First-principles data

crystal & symmetry & case & theory & remark & result & measured \\
\hline
MgZnS2 & P-4m2 & -1% biaxial strain in the (001) plane & PBEsol & - & lowest optical phonon at the zone centre (negative if imaginary) 97.46 cm⁻¹; mean electronic relative permittivity 5.053; long-wavelength refractive index (mean over directions) 2.248; birefringence (extraordinary less ordinary index) -0.023 & - \\
4H-Ge & - & - & LDA & - & lowest optical phonon at the zone centre (negative if imaginary) 47.60 cm⁻¹ & - \\
ZrWSe$_3$Te & P3m1 & under an applied pressure of 4 GPa & r2SCAN+rVV10 & - & lowest optical phonon at the zone centre (negative if imaginary) 27.57 cm⁻¹ & - \\
TaMoIr$_{10}$ & C2/m & - & vdW-DF-C09 & - & density of states within about 0.4 eV of the Fermi level 0.682 states/eV per atom & - \\
LiNiP & P4/nmm & - & r²SCAN & - & density 4.019 g/cm³; mean distance to the nearest neighbour 2.355 Å; lattice constant a 3.704 Å; lattice constant c 5.817 Å; mean distance from the Li site to its first shell of neighbours 2.581 Å & - \\
CoPSe & Pmn2$_1$ & - & PBEsol & - & bulk modulus 157 GPa & - \\
Ca$_2$VO$_3$ & Immm & +0.8% [010] uniaxial strain & vdW-DF-cx & - & net magnetic moment 0.00 μB per atom & - \\
NaTlS$_5$ & Cm & - & HSE06 & - & computed smallest direct gap 2.471 eV & - \\
MgHg$_3$S$_4$ & P$\bar{4}$3m & - & r²SCAN & - & formation energy -0.58 eV per atom & - \\
Al$_5$P$_2$As$_2$Bi & R3m & (0001) biaxial strain, ε$_∥$ = -1.5%, ε$_⊥$ = 0 & PBEsol & - & density of states within about 0.2 eV of the Fermi level 0.098 states/eV per atom; energy relative to the unstrained cell 5.423 meV/atom; mean in-plane stress, positive in tension -2.505 GPa & - \\
GeBi$_2$Te$_4$ & R$\bar{3}$m & +0.75% [1$\bar{1}$00] uniaxial strain & HSE06 & - & computed band gap 1.01 eV & unstrained GeBi2Te4 (R-3m): band gap 0.2 eV (0 K) \\
Cu$_2$InGaSe$_2$Te$_2$ & C2 & - & PBEsol & without LO-TO splitting & highest zone-center phonon frequency 211 cm⁻¹ & - \\
MgZrRu$_4$ & F$\bar{4}$3m & - & PBEsol+DMFT & - & largest lasting moment of a d shell in the paramagnet 0.198 μB; largest instantaneous moment of a d shell 1.553 μB; mass enhancement of the quasiparticles 1.257 & - \\
LuSc2Sn3O6 & C2/m & - & HSE06 & - & formation energy -2.49 eV per atom & - \\
Ir4Mg3In5 & P-43m & - & HISS & - & density of states within about 0.4 eV of the Fermi level 0.328 states/eV per atom & - \\
Ti$_3$Mg$_2$ & R$\bar{3}$m & -0.8% (0001) biaxial strain & r²SCAN & - & strain normal to the (0001) plane 0.616 % & - \\
B$_3$N$_2$P & I$\bar{4}$m2 & - & PBEsol & - & elastic Debye temperature 1449 K & - \\
Ca2AsPS6 & R3 & +1% biaxial strain in the (0001) plane, other dimensions held & rev-vdW-DF2 & - & computed band gap 2.39 eV & - \\
MgCuF$_4$ & P2$_1$/c & - & HISS & - & net magnetic moment 0.17 μB per atom & - \\
Mg$_2$HfZr$_7$Zn$_2$ & I4mm & +1% [001] uniaxial strain & PBEsol & - & density of states within about 0.4 eV of the Fermi level 0.940 states/eV per atom; energy relative to the unstrained cell 0.190 meV/atom; uniaxial stress, positive in tension 0.272 GPa & - \\
BeO & I4/m & - & r2SCAN+D3(BJ) & - & static dielectric constant 6.0 & BeO (P63mc): static permittivity 6.8 (ceramic, at 1 MHz) \\
Sc3Si5 & P-62m & - & LAK & - & volume 16.8 Å³ per atom & - \\
PbGa$_{2}$MgN$_{4}$ & Pmm2 & - & TASK & doubtful & hole mass (harmonic mean over directions) 1.263 m_e & - \\
Na$_2$ScInBr$_6$ & R3 & - & r²SCAN & - & mean electron effective mass 2.16 electron masses & - \\